Simulation summary

Q: What does MACE-MPA-0 (machine-learned potential) give for In3Ga2Sb4As (space group R3m) (remark: without LO-TO splitting)?
A: The top optical phonon is 223 cm-1.

Q: What does AM05 give for ZrSi2CGe2 (space group P3m1)?
A: The density of states within about 0.2 eV of the Fermi level is 0.448 states/eV per atom.

Task: estimate the DFT-PBEsol result for Sn2GeC5 (space group P3m1).
Answer: energy of formation 1.19 eV/atom

Task: estimate the DFT-PBEsol result for TiSiO4 (space group Cmmm) (at the lattice parameters of SnSiO4).
Answer: bulk modulus 178 GPa

Task: estimate the DFT-r2SCAN result for Ti4TaW3C4 (space group Cm) (+2% biaxial strain in the (001) plane).
Answer: longest distance from C to its first shell of neighbours 2.180 Å and strain normal to the (001) plane -1.970 %

Q: What does DFT-PBE give for In4PBi3 (space group Amm2) (remark: doubtful: it includes the strain energy of another functional's geometry)?
A: The energy of formation is 0.10 eV/atom.

Q: What does HSE06@PBE give for an isolated sheet of Bi2Te2Se (ε_biax = +3% in plane) (remark: doubtful)?
A: The ionization energy is 6.36 eV.

As measured, La2O3 (P-3m1) has a band gap of 6.0 eV.
Task: estimate the DFT-HSE06 result for A-type La2O3.
Answer: theoretical band gap 5.34 eV

Q: What does DFT-PBEsol give for rock salt HfC (remark: without LO-TO splitting)?
A: The top optical phonon is 451 cm-1.

Q: What does TPSS give for NbW2MoS8 (space group Pmm2) (at the lattice parameters of NbW2MoSe8)?
A: The density of states within about 0.4 eV of the Fermi level is 0.221 states/eV per atom.

Task: estimate the DFT-PBEsol result for an isolated sheet of TaWTe4.
Answer: work function 4.97 eV

Q: What does DFT-r2SCAN give for Al2NP (space group P-4m2)?
A: The volume is 14.7 Å³/atom.

Task: estimate the LAK result for ordered Sn0.1Si0.9 (space group I-4m2) (uniaxial strain ε = +1% along [001]).
Answer: volume 21.9 Å³/atom

Q: What does DFT-PBE give for Pt2Cu3 (space group R-3m) (+2% equibiaxial strain in (11-20))?
A: The volume is 14.0 Å³/atom.

Q: What does DFT-r2SCAN give for Ti2CN (space group R-3m)?
A: The density of states within about 0.2 eV of the Fermi level is 0.308 states/eV per atom and the mean Fermi velocity is 6.380 10⁵ m/s.

Task: estimate the DFT-PBEsol result for Ga3AlN4 (space group Cm).
Answer: volume 11.1 Å³/atom